Calculated properties

When the (010) surface of Li2CaBr4 (C2/m) (8.5 Å film) is calculated with DFT (PBEsol), the surface energy γ is 0.27 J/m^2.
When a (100) slab of CaTiIr2Ge (No. 119) (4.0-Å-thick slab) is calculated with HSE06 hybrid DFT (remark: doubtful: it includes the strain energy of another functional's geometry), the surface energy γ is 1.50 J/m^2.
When the (11-20) surface of Sr2P (R-3m) (8.8 Å film) is calculated with MACE-MPA-0 (machine-learned potential), the surface energy γ is 0.57 J/m^2.
When a (100) slab of AgIBr2 (No. 12) (11.0-Å-thick slab) is calculated with DFT (PBEsol), the surface energy γ is 0.09 J/m^2.
We ran HSE12 on a (110) slab of Sc8AgGa2 (No. 12) (8.9-Å-thick slab) (remark: doubtful: it includes the strain energy of another functional's geometry) and found that its surface energy γ is 1.43 J/m^2.
When a (001) slab of VNi3 (No. 59) (8.7-Å-thick slab) is calculated with HSE06 hybrid DFT (remark: doubtful: it includes the strain energy of another functional's geometry), the surface energy γ is 2.42 J/m^2.
We ran DFT-LDA on a (10-10) slab of Au3Cu2Zn3 (No. 189) (12.1-Å-thick slab) (remark: doubtful: it includes the strain energy of another functional's geometry) and found that its surface energy γ is 1.75 J/m^2.
When a (10-10) slab of CaLa2Ag6 (No. 191) (7.1-Å-thick slab) is calculated with DFT (PBEsol), the surface energy γ is 1.10 J/m^2.
We ran DFT (PBEsol) on a (11-20) slab of In5Te2Se2S (No. 160) (6.2-Å-thick slab) and found that its surface energy γ is 0.35 J/m^2.
We ran EAM (force field) on the (100) surface of Ag2Al (C2/c) (7.1 Å film) and found that its surface energy γ is 1.09 J/m^2.
When a (101) slab of Ta3Mo2Fe (No. 123) (9.0-Å-thick slab) is calculated with EAM (force field), the surface energy γ is 2.67 J/m^2.
When the (100) surface of LaNiAs2 (P4/nmm) (9.9 Å film) is calculated with HSE06 hybrid DFT (remark: doubtful: it includes the strain energy of another functional's geometry), the surface energy γ is 0.94 J/m^2.
When a (010) slab of BaSrCrO4 (No. 11) (14.4-Å-thick slab) is calculated with SevenNet-l3i5 (machine-learned potential), the surface energy γ is 0.43 J/m^2.
We ran DFT (PBEsol) on a (010) slab of Ti3AuAl2 (No. 65) (17.6-Å-thick slab) and found that its surface energy γ is 1.97 J/m^2.
When a (100) slab of CaCuAl (No. 62) (3.5-Å-thick slab) is calculated with HSE06 hybrid DFT (remark: doubtful: it includes the strain energy of another functional's geometry), the surface energy γ is 0.96 J/m^2.
When a (010) slab of Hf2CoSi2 (No. 12) (7.7-Å-thick slab) is calculated with r2SCAN meta-GGA, the surface energy γ is 2.63 J/m^2.
When a (311) slab of Ag (4.9-Å-thick slab) is calculated with HSE06 hybrid DFT (remark: doubtful: it includes the strain energy of another functional's geometry), the surface energy γ is 0.90 J/m^2. In experiments on Ag (Fm-3m), the mean surface energy is 1.14 J/m² (crystal-vapour).
When a (11-20) slab of Hf4BiAsP2 (No. 187) (9.3-Å-thick slab) is calculated with DFT-LDA (remark: doubtful: it includes the strain energy of another functional's geometry), the surface energy γ is 1.97 J/m^2.
When a (110) slab of TiNbMnRu (No. 99) (19.3-Å-thick slab) is calculated with r2SCAN meta-GGA, the surface energy γ is 2.83 J/m^2.
When a (11-20) slab of FeCo5Pd (No. 160) (5.1-Å-thick slab) is calculated with EAM (force field), the surface energy γ is 2.04 J/m^2.
When a (101) slab of Cu2PSe4 (No. 121) (14.5-Å-thick slab) is calculated with MS-B86bl (remark: doubtful: it includes the strain energy of another functional's geometry), the surface energy γ is 0.12 J/m^2.
We ran HSE06 hybrid DFT on a (100) slab of CaPtZnAl2 (No. 107) (8.2-Å-thick slab) (remark: doubtful: it includes the strain energy of another functional's geometry) and found that its surface energy γ is 1.16 J/m^2.
When a (101) slab of Sc2Cu2Sn (No. 127) (7.8-Å-thick slab) is calculated with r2SCAN meta-GGA, the surface energy γ is 1.46 J/m^2.
When a (100) slab of LaTiGe (No. 129) (10.3-Å-thick slab) is calculated with HSE06 hybrid DFT (remark: doubtful: it includes the strain energy of another functional's geometry), the surface energy γ is 1.32 J/m^2.
We ran r²SCAN+D3(BJ)-ATM on a (10-10) slab of Hf3RhPd2Al3 (No. 189) (18.6-Å-thick slab) and found that its surface energy γ is 2.33 J/m^2.
When a (001) slab of Ag2CuIn4 (No. 12) (5.4-Å-thick slab) is calculated with HSE12s (remark: doubtful: it includes the strain energy of another functional's geometry), the surface energy γ is 0.62 J/m^2.
When a (11-20) slab of Ti2Ni3Si4 (No. 164) (5.7-Å-thick slab) is calculated with HSE12s (remark: doubtful: it includes the strain energy of another functional's geometry), the surface energy γ is 1.85 J/m^2.
We ran MS0 on a (001) slab of MgSn2 (No. 12) (8.6-Å-thick slab) (remark: doubtful: it includes the strain energy of another functional's geometry) and found that its surface energy γ is 0.37 J/m^2.
When the (010) surface of BaC2 (C2/c) (7.1 Å film) is calculated with optB88-vdW (remark: doubtful: it includes the strain energy of another functional's geometry), the surface energy γ is 0.82 J/m^2.
We ran DFT (PBEsol) on the (001) surface of epsilon-Cu3Sn (Pmmn) (4.8 Å film) and found that its surface energy γ is 0.92 J/m^2.
When a (100) slab of Al3PAs2 (No. 36) (11.9-Å-thick slab) is calculated with SevenNet-0 (machine-learned potential), the surface energy γ is 0.58 J/m^2.
When a (100) slab of Rb2HgGeSe4 (No. 82) (7.7-Å-thick slab) is calculated with HSE06 hybrid DFT, the surface energy γ is 0.14 J/m^2.